When Pb5Si3 [Cm] is calculated with r2SCAN meta-GGA, the heat of formation is 0.37 eV atom⁻¹.

We ran LAK on V2Nb2MoWP6 [R3] (remark: doubtful: it includes the strain energy of another functional's geometry) and found that its heat of formation is -0.73 eV atom⁻¹.

When BaTiF6 [Fm-3m] is calculated with revTPSS, the heat of formation is -3.62 eV atom⁻¹.

We ran r2SCAN meta-GGA on SnSb4Se7 [P-3m1] (remark: doubtful: it includes the strain energy of another functional's geometry) and found that its heat of formation is -0.29 eV atom⁻¹.

We ran DFT (PBEsol) on AlGaInBSb4 [I-4] and found that its heat of formation is 0.09 eV atom⁻¹.

We ran r2SCAN+D3(BJ) on CsMgRbF4 [I4mm] and found that its heat of formation is -3.39 eV atom⁻¹.

When TiSiO4 [I41md] is calculated with DFT (PBEsol), the heat of formation is -2.87 eV atom⁻¹.

We ran rVV10 on Ga2Al3N3P2 [R3m] (remark: doubtful: it includes the strain energy of another functional's geometry) and found that its heat of formation is -0.61 eV atom⁻¹.

We ran PET-OMAD-S (machine-learned potential) on chalcopyrite AlAgS2 and found that its heat of formation is -0.76 eV atom⁻¹.

We ran DFT (PBEsol) on Sr2Mg4BiSb3 [Amm2] and found that its heat of formation is -0.63 eV atom⁻¹.

We ran BEEF-vdW on MgK2GeO4 [I-4] and found that its heat of formation is -2.10 eV atom⁻¹.

We ran DFT-LDA on Cd2Ca3P4 [C2/m] (remark: doubtful: it includes the strain energy of another functional's geometry) and found that its heat of formation is -0.82 eV atom⁻¹.

We ran MACE-MPA-0 (machine-learned potential) on ZnAu2SiS2Se2 [C2] and found that its heat of formation is -0.30 eV atom⁻¹.

We ran AM05 on Mg2SiSe4 [I-42m] (remark: doubtful: it includes the strain energy of another functional's geometry) and found that its heat of formation is -0.86 eV atom⁻¹.

When Mo3SnS2Se6 [P3m1] is calculated with rVV10, the heat of formation is -0.47 eV atom⁻¹.

We ran rev-vdW-DF2 on Al4NAs2Sb [I-4] (remark: doubtful: it includes the strain energy of another functional's geometry) and found that its heat of formation is -0.49 eV atom⁻¹.

We ran r2SCAN meta-GGA on ZnPt2Ru [I-4m2] and found that its heat of formation is -0.13 eV atom⁻¹.

When AlLuSi2 [P-3m1] is calculated with r2SCAN meta-GGA, the heat of formation is -0.41 eV atom⁻¹.

When Zr2TiNbN4 [I4/mmm] is calculated with SevenNet-0 (machine-learned potential), the heat of formation is -1.51 eV atom⁻¹.

When W2Nb3TaC3 [P3m1] is calculated with PET-MAD-S 1.6 (machine-learned potential), the heat of formation is -0.46 eV atom⁻¹.

When BiAgKCl6 [C2] is calculated with HSE06 hybrid DFT, the heat of formation is -1.02 eV atom⁻¹.

When SnIn2S [I-42d] is calculated with r2SCAN meta-GGA, the heat of formation is -0.31 eV atom⁻¹.

We ran vdW-DF3-opt1 on Al3In3P5As [Cm] (remark: doubtful: it includes the strain energy of another functional's geometry) and found that its heat of formation is -0.40 eV atom⁻¹.

We ran HSE06 hybrid DFT on Sc2HfAlN [P4/mmm] (remark: doubtful: it includes the strain energy of another functional's geometry) and found that its heat of formation is -1.05 eV atom⁻¹.

When TiHf2Li [P4/mmm] is calculated with r2SCAN meta-GGA, the heat of formation is 0.18 eV atom⁻¹.

When AlYLaMg [F-43m] is calculated with r2SCAN meta-GGA, the heat of formation is -0.30 eV atom⁻¹.

When MnN [P-62m] is calculated with DFT (PBEsol), the heat of formation is -0.21 eV atom⁻¹.

When Ga2Cu2YMg [P-3m1] is calculated with r2SCAN meta-GGA, the heat of formation is -0.43 eV atom⁻¹.

We ran DFT-LDA on SrH4O2Cl2 [C2/m] and found that its heat of formation is -1.73 eV atom⁻¹. As measured, SrH4O2Cl2 (C2/c) has a formation enthalpy of -1438 kJ/mol (298 K).

When IrRhIn2 [Pmmm] is calculated with r2SCAN meta-GGA, the heat of formation is -0.33 eV atom⁻¹.

We ran DFT-LDA on TaW3 [P4/nmm] and found that its heat of formation is -0.11 eV atom⁻¹.

When TlGaOs [I4mm] is calculated with r2SCAN meta-GGA, the heat of formation is 0.45 eV atom⁻¹.